First-principles data

Q: What does r²SCAN give for ScMg2Pt [Cmcm]?
A: The G is 30 GPa and the Young's modulus of elasticity is 80 GPa.